crystal & symmetry & theory & remark & E$_{form}$ [eV per atom] \\
\hline
WGeSi & C2/m & PBE & - & -0.03 \\
IrRuSe$_{4}$ & P2$_{1}$/c & SCAN & doubtful: it includes the strain energy of another functional's geometry & -0.36 \\
InAlO$_{3}$ & R$\bar{3}$c & PBE & - & -2.15 \\
TiNiAl$_{2}$ & I4/mmm & LDA & doubtful: it includes the strain energy of another functional's geometry & -0.33 \\